## TlInGa2Se4 [I422]
derived from HSE06 and from an estimate of the branch point (r2SCAN) results
E_BP − E_VBM (shifted): 0.516 eV

## zinc-blende indium phosphide
derived from HSE06 and from an estimate of the branch point (r2SCAN+rVV10) results
E_BP − E_VBM (shifted): 0.717 eV

## chalcopyrite BeSiAs2
derived from HSE06 and from an estimate of the branch point (r2SCAN+rVV10) results
E_BP − E_VBM (shifted): 0.38 eV

## ordered CdTe0.25S0.75 [P-43m]
derived from HSE06 and from an estimate of the branch point (r2SCAN) results
E_BP − E_VBM (shifted): 1.485 eV

## Cd3Te2S [Cc]
derived from HSE06 and from an estimate of the branch point (r2SCAN) results
E_BP − E_VBM (shifted): 1.186 eV

## indium monosulfide [Pnnm]
derived from HSE06 and from an estimate of the branch point (r2SCAN) results
E_BP − E_VBM (shifted): 1.031 eV